crystal  space group  case  functional  result
Ta2Nb2MoP5  P-6m2  -2.25% uniaxial strain along [11-20], other dimensions held  r2SCAN  nearest-neighbor distance averaged over all atoms 2.494 angstrom; shortest center-to-vertex distance in the Ta coordination polyhedron 2.508 angstrom; distance from Ta to its farthest first-shell neighbor 2.523 angstrom
SrBiO3  P21/c  +1.5% shear strain between [100] and [010]  HSE06  nearest-neighbor distance averaged over all atoms 2.210 angstrom; shortest center-to-vertex distance in the Bi coordination polyhedron 2.098 angstrom; distance from Bi to its farthest first-shell neighbor 2.347 angstrom
trigonal Li3AcSb2  P-3m1  on the lattice of Li3AcBi2  PBEsol  nearest-neighbor distance averaged over all atoms 2.953 angstrom; average distance from the Sb site to its 4 nearest neighbors 2.857 angstrom
tetragonal Ni5Ag4  I4/mmm  on the lattice of Pd5Ag4  r2SCAN  nearest-neighbor distance averaged over all atoms 2.554 angstrom; average distance from the Ni site to its 12 nearest neighbors 2.781 angstrom
AlB2  P6/mmm  +1.2% shear strain between [11-20] and [1-100]  r2SCAN  nearest-neighbor distance averaged over all atoms 1.938 angstrom; shortest center-to-vertex distance in the Al coordination polyhedron 2.371 angstrom; distance from Al to its farthest first-shell neighbor 2.386 angstrom
orthorhombic ZnHg4S2Se3  Imm2  on the lattice of CdHg4S2Se3  r2SCAN  nearest-neighbor distance averaged over all atoms 2.606 angstrom; average distance from the Zn site to its 4 nearest neighbors 2.527 angstrom
YGe2  I41/amd  +2% biaxial strain in the (001) plane, other dimensions held  r2SCAN  nearest-neighbor distance averaged over all atoms 2.743 angstrom; shortest center-to-vertex distance in the Ge coordination polyhedron 2.545 angstrom; distance from Ge to its farthest first-shell neighbor 2.578 angstrom
monoclinic Sr4In4AsP3  Pm  on the lattice of Ba4In4AsP3  r2SCAN  nearest-neighbor distance averaged over all atoms 2.834 angstrom; mean radius of the first coordination shell around the strontium site 3.470 angstrom
tetragonal Ni2GeSi  P4/nmm  +3% biaxial strain in the (001) plane, other dimensions held  PBEsol  nearest-neighbor distance averaged over all atoms 2.326 angstrom; shortest center-to-vertex distance in the Ge coordination polyhedron 2.395 angstrom; distance from Ge to its farthest first-shell neighbor 2.833 angstrom
cubic MgFe3O4  Pm-3m  spins 120° order  PBEsol  nearest-neighbor distance averaged over all atoms 2.122 angstrom
orthorhombic Hf4Ru3Co  Pmmm  on the lattice of Hf4Fe3Co  PBEsol  nearest-neighbor distance averaged over all atoms 2.659 angstrom; average distance from the Ru site to its 8 nearest neighbors 2.689 angstrom
rhombohedral Cu4GeTe5  R-3m  on the lattice of Sn4GeTe5  r2SCAN  nearest-neighbor distance averaged over all atoms 2.729 angstrom; average distance from the Cu site to its 6 nearest neighbors 2.761 angstrom
tetragonal SrHgIn3  I4mm  on the lattice of SrCuIn3  r2SCAN  nearest-neighbor distance averaged over all atoms 2.867 angstrom; average distance from the Hg site to its 5 nearest neighbors 2.770 angstrom
orthorhombic Cu3Al2Sn  Amm2  on the lattice of Cu3In2Sn  r2SCAN  nearest-neighbor distance averaged over all atoms 2.605 angstrom; average distance from the Al site to its 13 nearest neighbors 3.078 angstrom
cubic CuMn2O4  Fd-3m  spins tetrahedral  PBEsol  nearest-neighbor distance averaged over all atoms 1.935 angstrom
B2 CoFe  Pm-3m  +4.5% biaxial strain in the (110) plane, other dimensions held  PBEsol  nearest-neighbor distance averaged over all atoms 2.461 angstrom; shortest center-to-vertex distance in the Co coordination polyhedron 2.461 angstrom; distance from Co to its farthest first-shell neighbor 2.533 angstrom
P3AsS6  P21/m  on the lattice of Sb3AsS6  rev-vdW-DF2  nearest-neighbor distance averaged over all atoms 2.219 angstrom; mean radius of the first coordination shell around the phosphorus site 2.541 angstrom
famatinite-type Cu3AsSe4  -  +1.8% shear strain between [100] and [001]  r2SCAN  nearest-neighbor distance averaged over all atoms 2.390 angstrom; shortest center-to-vertex distance in the Cu coordination polyhedron 2.378 angstrom; distance from Cu to its farthest first-shell neighbor 2.409 angstrom
SrPbZnSb2  Cmc21  on the lattice of SrSnZnSb2  r2SCAN  nearest-neighbor distance averaged over all atoms 2.941 angstrom; average distance from the Pb site to its 14 nearest neighbors 3.505 angstrom
cubic Gd2Sn2O7  Fd-3m  +5.4% shear strain between [110] and [001]  PBEsol  nearest-neighbor distance averaged over all atoms 2.106 angstrom; shortest center-to-vertex distance in the O coordination polyhedron 2.029 angstrom; distance from O to its farthest first-shell neighbor 2.293 angstrom
orthorhombic Au7AgCuSn3  Imm2  +2.4% uniaxial strain along [010], other dimensions held  r2SCAN  nearest-neighbor distance averaged over all atoms 2.920 angstrom; shortest center-to-vertex distance in the Cu coordination polyhedron 2.812 angstrom; distance from Cu to its farthest first-shell neighbor 3.021 angstrom
PdNiAu6  I4/mmm  +2% biaxial strain in the (001) plane, other dimensions held  r2SCAN  nearest-neighbor distance averaged over all atoms 2.811 angstrom; shortest center-to-vertex distance in the Au coordination polyhedron 2.766 angstrom; distance from Au to its farthest first-shell neighbor 2.962 angstrom
monoclinic Cd4Mg3ZnS2Te6  Cm  +3% shear strain between [010] and [100]  r2SCAN  nearest-neighbor distance averaged over all atoms 2.670 angstrom; shortest center-to-vertex distance in the Mg coordination polyhedron 2.606 angstrom; distance from Mg to its farthest first-shell neighbor 2.825 angstrom
rhombohedral YScGa2N4  R3m  on the lattice of YScIn2N4  r2SCAN  nearest-neighbor distance averaged over all atoms 2.267 angstrom; average distance from the Ga site to its 6 nearest neighbors 2.303 angstrom